Computed values

Zr-site co-substituted BaZrO₃ perovskite (1 Ga + 1 Nb, 8-f.u. cell), stress-free C2/m structure, most stable ordering found, pseudocubic frame with a ≤ b ≤ c | PBEsol on r²SCAN+rVV10 geometries (remark: not checked against measurements; its symmetry isn't settled) | average a-axis dynamical effective charge of niobium 7.36 e | ⟨Z*_bb⟩ of Nb 7.36 e | mean Born effective charge Z*_cc of Nb 6.64 e | average a-axis dynamical effective charge of gallium 3.94 e | ⟨Z*_bb⟩ of Ga 3.94 e | mean Born effective charge Z*_cc of Ga 4.32 e